Within DD-PBE0 on HSE06 geometries, the Y_Zr–F_O complex in HZO (#7) (polar orthorhombic, layer-by-layer Hf/Zr ordering on (001), defect charge +1, total spin 1/2, O site (nearest neighbors: 1 Hf + 2 Zr, avg. 2.11 Å), defect point group ≈ C1) (remark: a lower, rearranged state exists) is found to have an integrated spin density summed over all F sites of 0.00 electrons, an integrated spin density summed over all Hf sites of -0.03 electrons, an integrated spin density summed over all O sites of 1.04 electrons, an integrated spin density summed over all Y sites of 0.00 electrons and an integrated spin density summed over all Zr sites of -0.01 electrons. A vacancy of Ge next to interstitial F in diamond-cubic Ge (Fd-3m) (at the measured lattice, charge 0, spin 1/2, about Cs symmetry) was studied in DD-PBE0 on HSE06 geometries (remark: sensitive to the k-mesh), where its integrated spin density summed over all F sites equals 0.04 electrons and its integrated spin density summed over all Ge sites equals 0.96 electrons. The Si_Hf–F_O complex in hafnon (hafnium silicate) (defect charge 0, electron spin 1/2, point symmetry ~C1) was studied in PBEsol on HSE06 geometries, where its integrated spin density summed over all F sites equals 0.04 electrons, its integrated spin density summed over all Hf sites equals 0.01 electrons, its integrated spin density summed over all O sites equals 0.34 electrons and its integrated spin density summed over all Si sites equals 0.61 electrons. The Mg_Ti–F_O complex in anatase (titanium dioxide) (0 charge state, S = 1/2, near-C2v symmetry) was studied in DD-PBE0 on HSE06 geometries (remark: this charge is never the stable one), where its integrated spin density summed over all F sites equals 0.00 electrons, its integrated spin density summed over all Mg sites equals 0.00 electrons, its integrated spin density summed over all O sites equals 1.06 electrons and its integrated spin density summed over all Ti sites equals -0.06 electrons. Within HSE06, the F_O–F_O complex in sinoite (disilicon dinitride oxide) (q = -1, S = 1/2, approximate Cs symmetry) (remark: this charge is never the stable one) is found to have an integrated spin density summed over all F sites of 0.18 electrons, an integrated spin density summed over all N sites of 0.20 electrons, an integrated spin density summed over all O sites of 0.01 electrons and an integrated spin density summed over all Si sites of 0.61 electrons.